PBEsol on HSE06 geometries run on SiO2 on (1-100)-oriented SiC (4H polytype), C dangling bond (backed by three Si) (charge -1; 0.2 Å into the 4H-SiC from the interface; nearest its centre are C at 0.0 Å, Si at 1.8 Å and Si at 1.8 Å) in a stack (remark: atoms' shifts narrowly missed their lab check; one small model of the interface) finished: defect-induced C 1s BE shift without final-state effects (mean of 2 atoms 3.1 Å from the defect center, lower signed value of the 2 site types there) = -0.62 eV, mean initial-state C 1s core-level shift (CLS) in binding energy due to the defect for 3 atoms at 3.1 Å from its centre (higher in value of 2 inequivalent sets there) = -0.56 eV, initial-state C 1s BE with the defect minus that without it, for one atom 3.2 Å from the defect center = -0.58 eV, defect-induced Si 2p XPS binding energy shift in the initial-state approximation, averaged over 3 atoms located 3.5 Å from the center of the defect = -0.49 eV, initial-state Si 2p BE with the defect minus that without it, for one atom 3.6 Å from the defect center = -0.49 eV